Q: What does hybrid DFT (HSE06) give for monoclinic C$_{13}$H$_{19}$ClO$_{4}$ (No. 4)?
A: The computed direct band gap is 5.80 eV and the computed band gap including spin-orbit coupling is 5.80 eV.

Q: What does r2SCAN+U give for trigonal RbSrUCl$_{6}$ (No. 163)?
A: The cell volume per atom is 36.7 Å^3/atom.

Q: What does DFT (r2SCAN) give for tetragonal Ti$_{4}$Co$_{5}$Al (No. 123)?
A: The Ti 3d projected DOS at the Fermi level (states/eV per Ti atom) is 0.67, the Co 3d projected DOS at the Fermi level (states/eV per Co atom) is 0.22 and the Al 3p projected DOS at the Fermi level (states/eV per Al atom) is 0.20.

Q: What does hybrid DFT (HSE06) give for tetragonal CaRh$_{2}$Si$_{2}$ (No. 139)?
A: The computed energy gap is 0.00 eV.

Task: estimate the DFT (r2SCAN) result for tetragonal Nb$_{6}$WMn (No. 139) (remark: metallic, and in good metals electrons carry most of the heat).
Answer: B/G 3.19, P-wave velocity V$_{P}$ 4.97 km s⁻¹, sound velocity v$_{T}$ (shear mode) 2.34 km s⁻¹, average sound velocity 2.63 km s⁻¹, Debye temperature 304 K and minimum lattice thermal conductivity 0.81 W m⁻¹ K⁻¹

Q: What does r2SCAN+U give for monoclinic Ba2LaCrO6 (barium lanthanum chromium oxide) (C2/m)?
A: The opposite-spin valence band edge below the VBM is 0.42 eV and the absolute difference between majority- and minority-spin CBM energies is 0.85 eV.

Task: estimate the DFT (r2SCAN) result for orthorhombic HfTi$_{4}$Al (No. 65).
Answer: elastic tensor component C$_{11}$ 121 GPa, elastic tensor component C$_{12}$ 86.4 GPa, elastic tensor component C$_{13}$ 77.8 GPa, elastic tensor component C$_{22}$ 143 GPa, elastic tensor component C$_{23}$ 91.8 GPa and elastic tensor component C$_{33}$ 137 GPa

Q: What does DFT (r2SCAN) give for ZrFeAl5 (P4/mmm)?
A: The magnetic moment is 0.00 μB/atom.

Q: What does r2SCAN+rVV10 give for trigonal La$_{2}$GeI$_{2}$ (No. 164)?
A: The hole effective mass m$_{h}$* in the (001) plane is 0.86 m₀ and the m*$_{h}$,∥c is 20 m₀.

Q: What does hybrid DFT (HSE06) give for rhombohedral Mg$_{2}$InTi$_{3}$S$_{8}$ (No. 166)?
A: The computed direct band gap is 1.67 eV.

Q: What does r2SCAN+rVV10 give for monoclinic BaP$_{5}$ (No. 11)?
A: The plasma frequency ω$_{p}$ is 1.92 eV, the square root of the mean-square Fermi velocity is 3.21 ×10⁵ m/s, the figure of merit ρ$_{0λ}$ is 46.1 ×10⁻¹⁶ Ω m², the min. plasma freq. is 0.96 eV, the maximum Drude plasma frequency is 2.76 eV and the ρλ along the most favorable axis is 25.1 ×10⁻¹⁶ Ω m².

Task: estimate the r2SCAN+rVV10 result for triclinic C$_{22}$H$_{36}$N$_{4}$O$_{12}$ (No. 2).
Answer: E above hull 164 meV per atom, cohesive energy per atom 4.59 eV per atom and ρ$_{calc}$ 1.46 g/cm^3

Task: estimate the DFT (r2SCAN) result for tetragonal Zr$_{2}$Co$_{5}$GaB$_{2}$ (No. 127).
Answer: minimum Co–B interatomic distance 2.09 angstrom, minimum Zr–B interatomic distance 2.52 angstrom and minimum Co–Ga interatomic distance 2.54 angstrom

Task: estimate the DFT (r2SCAN) result for the 121Sb Mössbauer spectrum of YCoSb2 (P4/nmm).
Answer: ⟨δ⟩ relative to InSb 0.17 mm/s

Q: What does DFT (r2SCAN) give for Ni3AuN (Pmmm)?
A: The R(450 nm) is 48 %, the R(550 nm) is 52 %, the R(633 nm) is 57 % and the R(650 nm) is 58 %.

Q: What does DFT (r2SCAN) give for hexagonal SrLuSi$_{4}$N$_{7}$ (No. 186)?
A: The cell volume per atom is 11.6 Å^3/atom.

Q: What does DFT (r2SCAN) give for Sb6O13 (P21/m)?
A: The E above hull is 56 meV per atom, the cohesive energy per atom is 4.16 eV per atom, the ρ$_{calc}$ is 5.69 g/cm^3 and the formation energy with SOC is -1.398 eV per atom.
In the lab, Sb6O13 (Fd-3m) shows a formation enthalpy of -2805.8 kJ/mol (298 K).

Task: estimate the DFT (r2SCAN) result for tetragonal Ta$_{5}$NbRh$_{2}$ (No. 115).
Answer: compression modulus 234 GPa

Task: estimate the DFT (r2SCAN) result for cubic CaAgAuSn (No. 216).
Answer: number of electrons in occupied 5p states per Sn atom 3.5 and Sn 5p-band center vs. E$_{F}$ (occupied states) -2.86 eV

Task: estimate the DFT (r2SCAN) result for orthorhombic Mg$_{5}$InGa$_{2}$ (No. 44).
Answer: electric field gradient V$_{zz}$ at In 4.88 ×10²¹ V/m², EFG asymmetry parameter η at the In site 0.89, In quadrupolar coupling constant C$_{Q}$ (absolute value) 91.1 MHz and highest In NQR frequency 14.2 MHz

Q: What does DFT (r2SCAN) give for orthorhombic CrCoAs$_{2}$ (No. 31)?
A: The compression modulus is 97 GPa.

Task: estimate the hybrid DFT (HSE06) result for tetragonal CuGaAlO$_{4}$ (No. 91).
Answer: computed energy gap 3.83 eV
As measured, CuGaAlO4 (phase not stated) has a band gap of 1.87 eV.

Q: What does DFT (r2SCAN) give for LaCoGe3 (I4mm)?
A: The 400–700 nm absorption cross section per volume of a sphere in water in the small-particle limit is 12 μm²/μm³ and the 700–1350 nm absorption cross section per volume of a sphere in water in the small-particle limit is 3.7 μm²/μm³.

Task: estimate the DFT (r2SCAN) result for rhombohedral Mg$_{3}$NpO$_{6}$ (No. 148).
Answer: n-type DOS effective mass 15 m₀, N$_{c}$ at 300 K 1.4e+21 cm^-3, energy of the next same-spin conduction band above the lowest conduction band 0.00 eV, energy separation to the opposite-spin conduction band minimum 0.04 eV, m*$_{DOS}$,h 30 m₀ and hole effective density of states (Nv) at 300 K 4.2e+21 cm^-3